Task: estimate the r2SCAN result for PrNiGa [Pnma].
Answer: resistivity at 300 K (a) 85 μΩ cm, resistivity at 300 K (b) 83 μΩ cm and resistivity at 300 K (c) 90 μΩ cm

Task: estimate the r2SCAN result for BaTeO4 (barium tellurate) [P21/c] (remark: without LO-TO splitting).
Answer: highest zone-center phonon frequency 774 cm⁻¹

Task: estimate the r2SCAN result for MnInCr4S8 [F-43m].
Answer: mean phonon frequency (Mn) 167 cm-1, mean phonon frequency (In) 126 cm-1, mean phonon frequency (Cr) 221 cm-1 and mean phonon frequency (S) 257 cm-1

Q: What does r2SCAN give for Sr4PdTi3O12 [P-1]?
A: The vibrational free energy (50 K) is 60 meV/atom, the vibrational free energy (100 K) is 58 meV/atom, the vibrational free energy (200 K) is 48 meV/atom, the vibrational free energy (298 K) is 29 meV/atom, the vibrational free energy (600 K) is -65 meV/atom and the vibrational free energy (1000 K) is -245 meV/atom.

Q: What does r²SCAN+U+rVV10 give for CoBr2·2H2O [C2/m]?
A: The formation energy is -1.0 eV per atom.

Task: estimate the HSE06 + spin-orbit coupling result for positive charge carriers (holes) in calcite calcium carbonate [R-3c].
Answer: Seebeck coefficient at 300 K (doping 1e+18 per cm³) 763 μV/K, Seebeck coefficient at 300 K (doping 1e+19 per cm³) 564 μV/K, Seebeck coefficient at 300 K (doping 1e+20 per cm³) 367 μV/K and Seebeck coefficient at 300 K (doping 1e+21 per cm³) 177 μV/K

Q: What does r²SCAN+U and HSE06 give for the indium vanadium fluoride InVF3 [Pm-3m]?
A: The electronic permittivity is 3.55, the refractive index is 1.88, the birefringence is 0.000, the reflectance below the gap is 0.094, the electronic polarisability is 8.05 Å³ per formula unit and the highest polar longitudinal frequency is 499 cm-1.

Q: What does r2SCAN give for the barium lanthanum gallium oxide BaLaGaO4 [P212121]?
A: The highest polar longitudinal frequency is 703 cm-1.

Task: estimate the HSE06 + spin-orbit coupling result for positive charge carriers (holes) in InI (indium monoiodide) [Cmcm].
Answer: Seebeck coefficient at 300 K (doping 1e+18 per cm³) 401 μV/K, Seebeck coefficient at 300 K (doping 1e+19 per cm³) 213 μV/K, Seebeck coefficient at 300 K (doping 1e+20 per cm³) 86 μV/K and Seebeck coefficient at 300 K (doping 1e+21 per cm³) 22 μV/K

Q: What does HSE06 + spin-orbit coupling give for holes in ZrTi2Pt4Sb4 [I-42m]?
A: The Seebeck coefficient at 600 K (doping 1e+18 per cm³) is 714 μV/K, the Seebeck coefficient at 600 K (doping 1e+19 per cm³) is 516 μV/K, the Seebeck coefficient at 600 K (doping 1e+20 per cm³) is 322 μV/K and the Seebeck coefficient at 600 K (doping 1e+21 per cm³) is 148 μV/K.

Task: estimate the r²SCAN + spin-orbit coupling result for holes in Ti3SnO8 [P2].
Answer: Seebeck coefficient at 300 K (doping 1e+18 per cm³) 677 μV/K, Seebeck coefficient at 300 K (doping 1e+19 per cm³) 480 μV/K, Seebeck coefficient at 300 K (doping 1e+20 per cm³) 293 μV/K and Seebeck coefficient at 300 K (doping 1e+21 per cm³) 155 μV/K

Task: estimate the HSE06 result for holes in PrBi2O4Br [P4/mmm].
Answer: highest power factor over relaxation time (with a coefficient of at least 100 microvolt per K, 300 K) 10 ×10¹⁰ W/(m K² s)

Q: What does r2SCAN give for the nickel cobalt vanadium sulfide NiCo4VS8 [R3m]?
A: The rms displacement at 298 K (S, c) is 0.070 Å and the rms displacement at 298 K (S, perpendicular to c) is 0.069 Å.

Task: estimate the HSE06 + spin-orbit coupling result for Cu3AsS4 [I-42m].
Answer: undoped Seebeck coefficient (a, 600 K) -96 μV/K, undoped Seebeck coefficient (a, 900 K) -34 μV/K, undoped Seebeck coefficient (c, 600 K) 197 μV/K and undoped Seebeck coefficient (c, 900 K) 239 μV/K

Q: What does r2SCAN give for Zr3O3N2 [Cmcm]?
A: The volume is 14 Å³ per atom.

Task: estimate the r2SCAN result for the Nb-Sn compound NbSn2 [Fddd].
Answer: vibrational free energy (50 K) 23 meV/atom, vibrational free energy (100 K) 17 meV/atom, vibrational free energy (200 K) -8 meV/atom, vibrational free energy (298 K) -44 meV/atom, vibrational free energy (600 K) -199 meV/atom and vibrational free energy (1000 K) -464 meV/atom